DFT results

1. Bi₂Te₃, ultrathin sheet: PBE electron affinity 4.5 eV
2. ScInN2 [C2/m]: LDA lattice constant a 10.62 angstrom, b 3.211 angstrom, unit cell dimension c 5.525 angstrom, density ρ 6.708 g cm⁻³, average nearest-neighbor distance 2.236 angstrom, conventional-cell β 99.17 deg